DFT results

With r²SCAN+rVV10, we obtain for FeCoSi (P3m1) a formation energy from the elements of -0.38 eV atom⁻¹.